Simulation summary

Within r2SCAN on r2SCAN+rVV10 geometries, an unsupported 6-cation-layer slab model of the brookite TiO2 (100) surface (indices referred to a 9.2 × 5.4 × 5.1 Å cell, 1 O adsorbed as peroxide per 28 Å² surface cell on each side) (remark: not checked against measurements; these methods wrongly put other TiO2 phases below rutile) is found to have an E_rel (refs. bulk P42/mnm rutile and free O2, 0 K) of 387.4 meV per cation and a bulk energy difference ΔE (parent crystal minus P42/mnm rutile) of -28.7 meV per cation.